First-principles data

| crystal | functional | d_min(B–Pt), adsorbate B to surface Pt [Å] | d_min(B–Si), adsorbate B to surface Si [Å] | d_min(N–Si), adsorbate N to surface Si [Å] | intra-adsorbate B–N bond length [Å] |
|---|---|---|---|---|---|
| BN adsorbate on PtSi(011) with Si termination, indexed with axes b < a < c | rev-vdW-DF2 | 2.06 | 2.45 | 1.72 | 1.33 |